MACE-MPA-0 (machine-learned potential) run on Zr4CoAu [I422, #97] finished: volume = 20.0 Å^3/atom
r2SCAN run on RuIr2NiSi8 [P2/m, #10] finished: volume = 14.6 Å^3/atom